Calculated properties

Q: What does r2SCAN meta-GGA give for the (103) surface of beta-BaZn2As2 [I4/mmm] (ending in Zn over As)?
A: The displacement of surface zinc atoms away from the middle of the slab is -0.28 Å.

Q: What does r2SCAN meta-GGA give for a (10-10) slab of trigonal LaInIrO6 [P-31c] (terminated by In (out of InIrO2) over 2 O, IrO2 (out of InIrO2), 2 O, 2 La, 2 O and InIrO2)?
A: The displacement of surface indium atoms away from the middle of the slab is -0.27 Å.

Q: What does r2SCAN meta-GGA give for the (10-11) surface of Zr5Ge3 [P63/mcm] (ending in half a plane of Zr over Ge)?
A: The displacement of surface zirconium atoms away from the middle of the slab is -0.27 Å.

Q: What does r2SCAN meta-GGA give for a (10-1) slab of monoclinic KCrP2S7 [C2] (terminated by S over S, P, S, KCrS3, S and P)?
A: The displacement of surface sulfur atoms away from the middle of the slab is 0.64 Å.

Task: estimate the r2SCAN+rVV10 result for a (10-1) slab of monoclinic Ge3SbSe6 [P21/m] (terminated by Se over Ge).
Answer: displacement of surface selenium atoms away from the middle of the slab 0.01 Å

Task: estimate the r2SCAN+U+rVV10 result for a (001) slab of monoclinic Rb2WCl6 [C2/m] (terminated by RbCl3 over W).
Answer: displacement of surface chlorine atoms away from the middle of the slab 0.01 Å and displacement of surface rubidium atoms away from the middle of the slab -0.19 Å

Task: estimate the r2SCAN meta-GGA result for a (110) slab of cubic UCu4Ag [F-43m] (terminated by half a layer of Cu over UCu2Ag).
Answer: displacement of surface copper atoms away from the middle of the slab -0.19 Å

Task: estimate the r2SCAN meta-GGA result for a (10-2) slab of monoclinic BaPdF5 [C2/c] (terminated by 2 F over BaPdF).
Answer: displacement of surface fluorine atoms away from the middle of the slab 0.08 Å

Q: What does r2SCAN meta-GGA give for the (101) surface of Pd21Ge8 [I41/a] (ending in Pd over Pd2Ge)?
A: The displacement of surface palladium atoms away from the middle of the slab is -0.25 Å.

Q: What does r2SCAN meta-GGA give for a (10-10) slab of HP-Bi2O3 [P31c] (terminated by O over O)?
A: The displacement of surface oxygen atoms away from the middle of the slab is -0.59 Å.

Task: estimate the r2SCAN meta-GGA result for a (112) slab of orthorhombic Li4PbO4 [Cmcm] (terminated by Li over 2 O).
Answer: displacement of surface lithium atoms away from the middle of the slab 0.35 Å

Q: What does r2SCAN meta-GGA give for a (010) slab of monoclinic Na2Zn(OH)4 [P21/c] (terminated by H over O, OH2, Na and OH)?
A: The displacement of surface hydrogen atoms away from the middle of the slab is 0.03 Å.

Q: What does r2SCAN meta-GGA give for a (100) slab of C15 GdFe2 (terminated by half a layer of Gd over 2 Fe)?
A: The displacement of surface gadolinium atoms away from the middle of the slab is 0.07 Å.

Q: What does r2SCAN meta-GGA give for a (001) slab of orthorhombic Li2Nd2Si3 [Cmcm] (terminated by Li over Si)?
A: The displacement of surface lithium atoms away from the middle of the slab is 0.24 Å.

Q: What does r2SCAN meta-GGA give for a (100) slab of monoclinic TeO2 [C2] (terminated by O over Te)?
A: The displacement of surface oxygen atoms away from the middle of the slab is -0.15 Å.

Task: estimate the r2SCAN+U result for a (10-10) slab of hexagonal Fe2(SeO3)3 [P63/m] (terminated by O over Se and 2 O).
Answer: displacement of surface oxygen atoms away from the middle of the slab -0.33 Å

Task: estimate the r2SCAN meta-GGA result for a (101) slab of tetragonal U2PtC2 [I4/mmm] (terminated by U over C).
Answer: displacement of surface uranium atoms away from the middle of the slab -0.13 Å

Q: What does r2SCAN+U give for a (011) slab of inverse spinel NiGa2O4 [Imma] (terminated by half a layer of Ni2Ga over O)?
A: The displacement of surface gallium atoms away from the middle of the slab is -1.70 Å.

Task: estimate the r2SCAN meta-GGA result for a (10-10) slab of trigonal Mg3Nb6O11 [P-3m1] (terminated by half a layer of O over MgO).
Answer: displacement of surface oxygen atoms away from the middle of the slab -0.06 Å

Q: What does r2SCAN meta-GGA give for a (0001) slab of rhombohedral Zr6ON [R-3] (terminated by half a layer of O over 3 Zr)?
A: The displacement of surface oxygen atoms away from the middle of the slab is -0.32 Å.

Q: What does r2SCAN meta-GGA give for the (001) surface of tetragonal double perovskite Sr2CdWO6 [I4/m] (ending in half a plane of Sr over O)?
A: The displacement of surface strontium atoms away from the middle of the slab is -0.59 Å.

Task: estimate the r2SCAN meta-GGA result for the (110) surface of Mg(NO3)2 [Pa-3] (ending in half a plane of O over half a plane of O and NO).
Answer: displacement of surface oxygen atoms away from the middle of the slab -0.17 Å

Q: What does r2SCAN meta-GGA give for a (100) slab of cubic HfRhCuSn [F-43m] (terminated by half a layer of RhCu over HfSn)?
A: The displacement of surface copper atoms away from the middle of the slab is -0.27 Å and the displacement of surface rhodium atoms away from the middle of the slab is -0.36 Å.

Task: estimate the r2SCAN meta-GGA result for a (001) slab of orthorhombic Mg2Cu [Fddd] (terminated by half a layer of Mg over Mg).
Answer: displacement of surface magnesium atoms away from the middle of the slab -0.17 Å

Task: estimate the r2SCAN meta-GGA result for a (10-11) slab of hexagonal HoHg3 [P63/mmc] (terminated by 2 Hg over HoHg).
Answer: displacement of surface mercury atoms away from the middle of the slab -0.04 Å

Task: estimate the r2SCAN meta-GGA result for the (100) surface of Ni4GeSi3 [P21/m] (ending in half a plane of Ni over 2 Si).
Answer: displacement of surface nickel atoms away from the middle of the slab -0.15 Å

Q: What does r2SCAN+rVV10 give for a (010) slab of monoclinic AgCdInS3 [Cm] (terminated by AgCdInS3 over AgCdInS3)?
A: The displacement of surface silver atoms away from the middle of the slab is -0.60 Å, the displacement of surface cadmium atoms away from the middle of the slab is -0.48 Å and the displacement of surface indium atoms away from the middle of the slab is -0.49 Å.

Task: estimate the r2SCAN+rVV10 result for the (001) surface of MgZnSe2 [P-4m2] (ending in half a plane of Zn over Se).
Answer: displacement of surface zinc atoms away from the middle of the slab -1.21 Å

Task: estimate the r2SCAN+U result for a (10-10) slab of gaspéite (NiCO3) (terminated by O over NiCO).
Answer: displacement of surface oxygen atoms away from the middle of the slab -0.04 Å

Task: estimate the r2SCAN+rVV10 result for a (001) slab of orthorhombic Ba2TiS4 [Pnma] (terminated by Ba over 2 S).
Answer: displacement of surface barium atoms away from the middle of the slab -0.18 Å

Q: What does r2SCAN meta-GGA give for a (0001) slab of apatite-type Sr5(AsO4)3F (terminated by half a layer of Sr over 3 O)?
A: The displacement of surface strontium atoms away from the middle of the slab is -0.27 Å.

Q: What does r2SCAN meta-GGA give for the (100) surface of cubic Laves phase LaAl2 [Fd-3m] (ending in half a plane of Al over La)?
A: The displacement of surface aluminum atoms away from the middle of the slab is -0.31 Å.